{"compound": "surface reaction Al(CH₃CH(CH₂)CH₃)3* -> Al(CH₃CH(CH₂)CH₃)2* + CH₃CH(CH₂)CH₃* on RuAl(100) with Al termination, precovered with 13.6 O per nm²", "system": "supercell area of 1.61 nm²", "method": "rev-vdW-DF2", "remark": "the layer has a lower arrangement that the search missed; the saddle has no imaginary mode on a rigid slab; the surface itself rearranges; the layer rearranges into a lower form than its reference; the search may have missed a lower arrangement of the layer; may include a further rebuilding of the surface", "Al-C distance in the transition state (breaking bond) [Å]": 2.12, "net Bader charge on the adsorbate in the transition state [e]": 0.09}